Within r²SCAN+rVV10, NaSH in P4/nmm is found to have a volume per atom of 18 Å3/atom. Within r2SCAN meta-GGA, MgBAsO5 in P21/c is found to have a volume per atom of 9 Å3/atom. Ti₂AuC in P4/nmm, tetragonal was studied in DFT-LDA, where its volume per atom equals 13 Å3/atom. Hf₄TiPo₂ in I4/mmm, tetragonal was studied in r²SCAN+D4, where its volume per atom equals 25 Å3/atom. Ti₂MnCu₂Cd₂ in I4/mmm, tetragonal was studied in r2SCAN meta-GGA, where its volume per atom equals 15 Å3/atom. Sr4Bi2O in I4/mmm was studied in r²SCAN+rVV10, where its volume per atom equals 31 Å3/atom. LiB₁₈N₁₈ in P3̄m1, trigonal (no spin) was studied in r²SCAN+D4, where its volume per atom equals 9 Å3/atom. Hf₈Ti₂₀Nb₄CuC₂₀S₁₆ in P3m1, trigonal was studied in r2SCAN meta-GGA, where its volume per atom equals 13 Å3/atom.